Formula, Case, Method, Remark, Result
interstitial O near the SiO₂/GaN(11̄00) interface, "a-SiO₂, distance to interface 1 = 0.7 Å, q = +2: bonds to 2 Ga + 1 Si, q = -2: bonds to 1 Ga + 1 Si", HSE06, one site in one model; includes a wider rearrangement of the stack; the defect moves or rebonds away from this site; this method missed its lab check; includes rebonding, "vertical charge transition level above the GaN VBM (charge +2 → +1) 2.32 eV; E_rel (q: +2 → +1, after the vertical transition) 1.35 eV; vertical charge transition level above the GaN VBM (charge +1 → +2) -0.14 eV; E_rel (q: +1 → +2, after the vertical transition) 1.11 eV; ΔQ (+2/+1) 4.5 amu^½ Å"
"near-interface Ga vacancy, Al₂SiO₅ on (0001) GaN", "6.1 Å deep in GaN from interface 1, the Ga-polar (0001) face of GaN in contact with Al₂SiO₅, 4-fold N coordinated", HSE06, one site in one model; this method missed its lab check, "vertical charge transition level above the GaN VBM (charge -1 → -2) 2.50 eV; E_rel (q: -1 → -2, after the vertical transition) 0.65 eV; vertical charge transition level above the GaN VBM (charge -2 → -1) 1.30 eV; E_rel (q: -2 → -1, after the vertical transition) 0.55 eV; ΔQ (-1/-2) 1.8 amu^½ Å"
near-interface Ga vacancy in a pseudomorphic Al₀.₅Ga₀.₅N/GaN(0001) heterostructure, "6.2 Å deep in GaN from interface 1, the Ga-polar (0001) face of GaN in contact with Al₀.₅Ga₀.₅N, 4-fold N coordinated", HSE06, one site in one model; a metastable level; a broken-symmetry spin state; this method missed its lab check, "vertical charge transition level above the GaN VBM (charge +1 → 0) 1.07 eV; E_rel (q: +1 → 0, after the vertical transition) 0.37 eV; vertical charge transition level above the GaN VBM (charge 0 → +1) 0.22 eV; E_rel (q: 0 → +1, after the vertical transition) 0.48 eV; ΔQ (+1/0) 1.8 amu^½ Å"
interstitial H near the interface of HfO2 on GaN(0001), "0.1 Å into the GaN from interface 2, the N face, (000-1), of GaN against HfO2, bonded to 1 N at charge +1, bonded to 3 Hf at charge -1", HSE06, "one site in one model; one charge is only metastable; the H stays a proton, with its electrons on the stack's own atoms; this method missed its lab check; includes rebonding", "vertical charge transition level above the GaN VBM (charge 0 → +1) 2.25 eV; E_rel (q: 0 → +1, after the vertical transition) 1.58 eV; ΔQ (+1/0) 15.4 amu^½ Å"